PbO-type FeTe, freestanding sheet, 1L by PBE+D3(BJ) -> E_f 0.06 eV atom⁻¹
Au₂I₂P₃Te in No. 6 by DFT-LDA (remark: doubtful: it includes the strain energy of another functional's geometry) -> E_f 0.03 eV atom⁻¹
AlBiO₆Sc₂ in No. 146 by DFT (PBE) (remark: doubtful: it includes the strain energy of another functional's geometry) -> E_f -2.82 eV atom⁻¹
Bi₃SbTe₆ in No. 8, freestanding sheet, 1L by PBE+D3 (remark: doubtful: it includes the strain energy of another functional's geometry) -> E_f -0.14 eV atom⁻¹